At the WC level, tetragonal stannic sulfide (SnS2) (space group #122) (remark: doubtful: it relaxed to a cell whose proportions differ from the given one's by over 8%) shows an atomic volume of 27.3 Å³/atom.
At the non-SCC DFTB (tight binding) level, the (010) face of orthorhombic disilicon carbide (Si2C) (space group #20) (3.7 Å thick layer) (remark: doubtful) shows a surface energy σ of 0.58 J/m².
According to PBEsol+D3, the (001) surface of Li4NF (space group I41/a) (9.8 Å film) has a computed smallest valence-to-conduction band gap at the same k-point of 1.358 eV.
According to DFT-PBE, the (101) face of tetragonal molybdenum mononitride (MoN) (space group #139) (8.3 Å thick layer) has a ⟨dNN⟩ of 1.961 Å, a vertical distance between the film's topmost and bottommost nuclei of 7.287 Å and a shortest interatomic distance d_min of 1.816 Å.
According to DFT-PBE, monoclinic ordered Hf0.125Ti0.875Si (space group #6) has a N(E) within ~0.4 eV of EF of 0.412 states/eV per atom.
According to SevenNet-0 (machine-learned potential), tetragonal Al5 Cu2 Nb2 Rh5 (space group #99) has an atomic volume of 14.1 Å³/atom.
At the DFT-PBE level, a substitutional Sb impurity at the S site in a sheet of gallium monosulfide (GaS) (1 of 18 replaced) (remark: doubtful) shows a valence band maximum below the vacuum level of 5.94 eV.
According to DFT-r2SCAN, CsCl-type thorium monophosphide has a N(E) within ~0.4 eV of EF of 0.660 states/eV per atom, a polycrystalline shear modulus in the Voigt-Reuss-Hill approximation of 39.73 GPa, a Hill-averaged Young's modulus of 106.3 GPa, a second-order elastic constant C11 of 197.0 GPa, a second-order elastic constant C12 of 65.86 GPa and a second-order elastic constant C44 of 28.07 GPa.
According to DFT (LDA), monoclinic hafnium(IV) telluride (HfTe2) (space group #12) has an atomic volume of 27.9 Å³/atom.
At the DFT-PBE level, trigonal Br2 In1 K1 (space group #164) shows a cell parameter a of 4.641 Å and a unit-cell parameter c of 8.098 Å.
At the SCAN level, Ba4ZrTiSn2O12 (space group I4/mmm) (remark: doubtful) shows a direction-averaged hole mass mh (harmonic mean) of 1.460 mₑ.
According to DFT-PBEsol, the (110) surface of RhPt (space group P4/mmm) (11.6 Å film) has a N(E) within ~0.2 eV of EF of 1.781 states/eV per atom.
At the DFT-PBE level, the (100) surface of TaSiAs (space group P4/nmm) (3.5 Å film) shows a N(E) within ~0.2 eV of EF of 0.530 states/eV per atom.
According to DFT-PBE, a substitutional In impurity at the Si site in willemite-II trisilicon tetranitride (In doping level: 16.7%) has a net spin magnetization integrated over the cell of 1 Bohr magnetons and a maximum local spin moment of 0.193 Bohr magnetons.
According to WC, the (010) face of monoclinic Hg3 Se2 Te2 Zn1 (space group #8) (4.4 Å thick layer) has an electron affinity (EA) of 3.42 eV.
At the optB86b-vdW level, orthorhombic Nb1 O8 Ti3 (space group #65) shows a N(E) within ~0.4 eV of EF of 0.494 states/eV per atom.